LDA gives CoGeSm in P4/nmm a density of states within about 0.4 eV of the Fermi level of 3.340 states/eV per atom, a spin polarisation near the Fermi level of 78.16 % and a largest spin moment on one atom of 5.583 μB.
HSE06 predicts that Al2SSe in Cmmm (superlattice with a 1 + 1 repeat) has a mean distance from Se to its 5 nearest neighbours of 2.620 Å.
OFR2 gives FePtNi2 in I-4m2 a density of states within about 0.4 eV of the Fermi level of 0.917 states/eV per atom, a spin polarisation near the Fermi level of -48.59 % and a largest spin moment on one atom of 3.021 μB.
sX-LDA predicts that a 2D form of At2Sn (double layer, interlayer rotation 180°, At–At eclipsed across the interface) has a calculated smallest direct gap of 2.143 eV.